DFT results

According to r2SCAN+rVV10//rev-vdW-DF2, the reaction CH3CH2CH3* → CH3CH2CH2* + H* on Ni(111) (remark: the same calculation in rev-vdW-DF2 missed its lab check) has an activation barrier from the adsorbed reactant of 0.83 eV and an energy of the transition state relative to the gas-phase reactant of 0.39 eV.